DFT results

PET-OMat-S (machine-learned potential) predicts that tetragonal Fe₂AlS₂ [I4/mmm] has a wavenumber of the lowest-lying optical phonon at the Brillouin zone centre (negative if imaginary) of -127.0 1/cm.
r²SCAN predicts that tetragonal HfCr₄Al₃ [P4/mmm] has a wavenumber of the lowest-lying optical phonon at the Brillouin zone centre (negative if imaginary) of 101.0 1/cm.
rVV10 predicts that monoclinic C₂H₁₂Ga₂N₂ [P2₁/c] (at 2 GPa) has a wavenumber of the lowest-lying optical phonon at the Brillouin zone centre (negative if imaginary) of 42.88 1/cm.
SevenNet-l3i5 (machine-learned potential) predicts that hexagonal Ga₄SiC₄ [P6₃mc] has a wavenumber of the lowest-lying optical phonon at the Brillouin zone centre (negative if imaginary) of 49.34 1/cm.
GFN1-xTB (tight binding) gives Al8P7As [Fmm2] a wavenumber of the lowest-lying optical phonon at the Brillouin zone centre (negative if imaginary) of 91.71 1/cm.
MACE-MPA-0 (machine-learned potential) gives trigonal Li₇Ag₂ [P-31m] a wavenumber of the lowest-lying optical phonon at the Brillouin zone centre (negative if imaginary) of 74.39 1/cm.
GGA-PBEsol predicts that tetragonal CsRbH₂ [P4/mmm] (-2.4% biaxial strain in the (110) plane) has a wavenumber of the lowest-lying optical phonon at the Brillouin zone centre (negative if imaginary) of 24.96 1/cm, a mean electronic dielectric constant ε∞ of 3.789 and an isotropically averaged refractive index n(λ → ∞) of 1.946.
GGA-PBEsol predicts that SnNi3S4 [P-43m] has a wavenumber of the lowest-lying optical phonon at the Brillouin zone centre (negative if imaginary) of 83.74 1/cm.
GGA-PBEsol gives rhombohedral Rh₃Cu₂ [R-3m] a wavenumber of the lowest-lying optical phonon at the Brillouin zone centre (negative if imaginary) of 84.96 1/cm.
SevenNet-0 (machine-learned potential) predicts that orthorhombic MnRhNiAl [Pmmm] (remark: doubtful: it relaxed to a cell whose proportions differ from the given one's by over 8%) has a wavenumber of the lowest-lying optical phonon at the Brillouin zone centre (negative if imaginary) of 108.2 1/cm.
HSE gives orthorhombic Pt₂CuAl [Pmmm] a wavenumber of the lowest-lying optical phonon at the Brillouin zone centre (negative if imaginary) of 89.40 1/cm.
MACE-MPA-0 (machine-learned potential) gives monoclinic Ag₂CdSiSSe₃ [Cm] a wavenumber of the lowest-lying optical phonon at the Brillouin zone centre (negative if imaginary) of 32.35 1/cm.